Calculated properties

Co segregant at the N-terminated Mo(110)/TiN(111) coincidence interface, energetically preferred site, 0.98 nm² of interface per solute atom, 14:13 surface cells matched at 0.8°, mismatch strain of 0.2% and -2.7% taken up by TiN / DFT-r2SCAN (remark: an idealized interface, with no sites tried inside the TiN) / shortest Co-Mo distance from the solute 2.68 Å / shortest Co-N distance from the solute 3.59 Å / Bader charge of the Co solute -0.30 e / Hirshfeld magnetic moment of the Co solute 1.76 μB / Voronoi volume of the Co solute 15.6 Å³